PBEsol run on Bi_2/β-Si3N4(10-10) with surface NH2 and NH densities of 4.5 and 4.5 nm⁻², respectively, lowest-energy geometry found, no chemical reaction with the support (remark: the same calculation in r2SCAN+rVV10 missed its lab check; may include a change of the surface itself) finished: binding energy per atom against isolated adatoms (positive if bound) = 1.66 eV, energy to detach one atom as an isolated adatom = 3.32 eV, binding energy per atom against free atoms (positive if bound) = 1.81 eV
r²SCAN+rVV10 run on Fe_5 on the α-cristobalite SiO2(101) surface, surface F concentration 4.9 nm⁻², lowest-energy geometry found, no chemical reaction with the support (remark: this method missed its lab check; rests on an intact structure that is metastable against reacting with the surface) finished: binding energy per atom against isolated adatoms (positive if bound) = 2.18 eV, energy to detach one atom as an isolated adatom = 3.14 eV, energy per atom relative to the bulk metal = 2.52 eV, binding energy per atom against free atoms (positive if bound) = 2.37 eV, energy to split into adsorbed clusters of 3 and 2 atoms = 3.97 eV
RPBE run on supported In_6 cluster on W(110) with a half-monolayer (2×1) adlayer of O in 3-fold hollows, lowest-energy geometry found, no chemical reaction with the support (remark: the same calculation in r2SCAN+rVV10 missed its lab check; a larger cell may hold a lower, longer shape; the flat form isn't level) finished: binding energy per atom against isolated adatoms (positive if bound) = -0.10 eV, binding energy per atom against free atoms (positive if bound) = 1.97 eV, energy to split into adsorbed clusters of 3 and 3 atoms = -0.55 eV
HSE06+D3(BJ)//r²SCAN+rVV10 run on Fe_4 cluster on an h-BN monolayer, lowest-energy geometry found, no chemical reaction with the support (remark: the same calculation in r2SCAN+rVV10 missed its lab check) finished: binding energy per atom against isolated adatoms (positive if bound) = 1.20 eV, binding energy per atom against free atoms (positive if bound) = 1.24 eV, energy to split into adsorbed clusters of 2 and 2 atoms = 2.68 eV
PBEsol run on adsorbed niobium cluster of 2 atoms on clean monoclinic HfO2(-111), lowest-energy geometry found, no chemical reaction with the support (remark: the same calculation in r2SCAN+rVV10 missed its lab check; rests on an intact structure that is metastable against reacting with the surface) finished: binding energy per atom against isolated adatoms (positive if bound) = 1.61 eV, energy to detach one atom as an isolated adatom = 3.23 eV
HSE06+D3(BJ)//r²SCAN+rVV10 run on a 2-atom Cu cluster on bare monoclinic WO3(001), lowest form found, unreacted with the surface (remark: the same calculation in r2SCAN+rVV10 missed its lab check; the program warned about an electronic state) finished: binding energy per atom against isolated adatoms (positive if bound) = -0.37 eV, energy to detach one atom as an isolated adatom = -0.73 eV, binding energy per atom against free atoms (positive if bound) = 2.31 eV
r²SCAN+rVV10 run on a 2-atom Bi cluster on θ-TaN(0001), with a full layer of NH in the places of the next N, lowest form found, unreacted with the surface (remark: this method missed its lab check; the intact adatom is only metastable; the program warned about an electronic state; the slab's magnetism may be an artefact; an idealized termination) finished: binding energy per atom against isolated adatoms (positive if bound) = 0.96 eV, energy to detach one atom as an isolated adatom = 1.92 eV
HSE06+D3(BJ)//r²SCAN+rVV10 run on a 2-atom Mg cluster on monolayer MoTe2, lowest form found, unreacted with the surface (remark: the same calculation in r2SCAN+rVV10 missed its lab check) finished: binding energy per atom against isolated adatoms (positive if bound) = 0.18 eV, energy to detach one atom as an isolated adatom = 0.37 eV, binding energy per atom against free atoms (positive if bound) = 0.67 eV
rev-vdW-DF2 run on a 4-atom Zn cluster on bare GaN(10-10), lowest form found, unreacted with the surface (remark: the same calculation in r2SCAN+rVV10 missed its lab check) finished: binding energy per atom against isolated adatoms (positive if bound) = 0.07 eV, energy to detach one atom as an isolated adatom = 0.19 eV, energy per atom relative to the bulk metal = 0.19 eV, binding energy per atom against free atoms (positive if bound) = 0.92 eV, energy to split into adsorbed clusters of 2 and 2 atoms = 0.42 eV
r²SCAN+rVV10 run on 3-atom Mg nucleus on an Ir(111) substrate, lowest-energy geometry found, no chemical reaction with the support (remark: this method missed its lab check) finished: binding energy per atom against isolated adatoms (positive if bound) = -0.08 eV, energy to detach one atom as an isolated adatom = -0.05 eV, energy per atom relative to the bulk metal = -1.10 eV, binding energy per atom against free atoms (positive if bound) = 2.91 eV
r²SCAN+rVV10 run on Zn_5 cluster on the bare buckled-dimer Si(100) surface in its p(2×2) cell, lowest-energy geometry found, no chemical reaction with the support (remark: this method missed its lab check) finished: binding energy per atom against isolated adatoms (positive if bound) = 0.27 eV, energy to detach one atom as an isolated adatom = 0.66 eV, energy per atom relative to the bulk metal = -0.09 eV, binding energy per atom against free atoms (positive if bound) = 1.78 eV, energy to split into adsorbed clusters of 3 and 2 atoms = 0.59 eV
r²SCAN+rVV10 run on Bi5 cluster adsorbed on clean MgO(100), lowest-energy geometry found, no chemical reaction with the support (remark: this method missed its lab check) finished: binding energy per atom against isolated adatoms (positive if bound) = 1.63 eV, energy to detach one atom as an isolated adatom = 1.13 eV, binding energy per atom against free atoms (positive if bound) = 2.04 eV, energy to split into adsorbed clusters of 3 and 2 atoms = 1.79 eV
r²SCAN+rVV10 run on 5-atom Re nucleus on a Co(0001) substrate, lowest-energy geometry found, no chemical reaction with the support (remark: this method missed its lab check) finished: binding energy per atom against isolated adatoms (positive if bound) = 1.64 eV, energy per atom relative to the bulk metal = 2.00 eV, binding energy per atom against free atoms (positive if bound) = 5.96 eV, energy to split into adsorbed clusters of 3 and 2 atoms = 2.74 eV
r²SCAN+rVV10 run on a 5-atom Ag cluster on Rh(111), lowest form found, unreacted with the surface (remark: this method missed its lab check; the slab's magnetism may be an artefact) finished: binding energy per atom against isolated adatoms (positive if bound) = 0.25 eV, energy to detach one atom as an isolated adatom = 0.40 eV, energy per atom relative to the bulk metal = 0.05 eV, binding energy per atom against free atoms (positive if bound) = 3.12 eV, energy to split into adsorbed clusters of 3 and 2 atoms = 0.55 eV
r²SCAN+rVV10 run on a 3-atom Nb cluster on bare α-Al2O3(0001), lowest form found, unreacted with the surface (remark: this method missed its lab check; a much lower form may have been missed; the heaped form may be barely stable, or a saddle) finished: binding energy per atom against isolated adatoms (positive if bound) = 1.27 eV, energy to detach one atom as an isolated adatom = 2.36 eV, energy per atom relative to the bulk metal = 2.32 eV, binding energy per atom against free atoms (positive if bound) = 4.44 eV
rev-vdW-DF2 run on cluster of 6 Sn atoms on a single layer of 1T-PtSe2, lowest-energy geometry found, no chemical reaction with the support (remark: the same calculation in r2SCAN+rVV10 missed its lab check) finished: binding energy per atom against isolated adatoms (positive if bound) = 0.97 eV, energy to detach one atom as an isolated adatom = 1.33 eV, energy to split into adsorbed clusters of 4 and 2 atoms = 1.74 eV, energy to split into adsorbed clusters of 3 and 3 atoms = 1.79 eV